When an O atom (of a hydroxyl; neighbours Zn at 2.04 Å (which has 4 O), Zn at 2.09 Å (5 O), In at 2.15 Å (6 O); H at 0.987 Å; 0.99 Å from the defect) at interstitial H (charge +1; as a hydroxyl; nearest metals Zn at 2.4 Å, Zn at 2.5 Å, Zn at 2.6 Å, In at 2.7 Å and Zn at 2.9 Å) in InGaZnO4 with an amorphous structure is calculated with HSE06 on r²SCAN geometries (remark: such values missed their lab check; a learned potential made the glass; includes a lasting rearrangement of the glass), the C_Q (e²qQ/h) of ¹⁷O is -5.19 MHz and the quadrupolar asymmetry parameter η_Q is 0.61.